Computed values

GeSb2STe3, neutral Sb-on-S antisite defect in a sheet, 28-atom cell, from the pure elements by DFT-PBEsol → formation energy 1.1 eV